{"compound": "NaAgRe2O8", "space_group": "I-4, #82", "method": "DFT (PBEsol)", "formation energy [eV per atom]": -1.49}
{"compound": "HfPdSi", "space_group": "Pnma, #62", "system": "(010) slab, 3.9 Å film", "method": "AM05", "remark": "doubtful: it includes the strain energy of another functional's geometry", "surface energy [J/m²]": 2.26}
{"compound": "ordered Sn0.25Ge0.75", "space_group": "R3m, #160", "system": "(11-20) slab, 8.3 Å film, hydrogen-capped", "method": "DFT-LDA", "electron affinity [eV]": 3.74}
{"compound": "orthorhombic tridymite (silicon dioxide)", "space_group": "C2221, #20", "system": "(110) slab, 13.2 Å film", "lab value": "bulk SiO2 (α-quartz, P3121): band gap 8.9 eV", "method": "HSE06 hybrid DFT", "computed band gap [eV]": 3.21}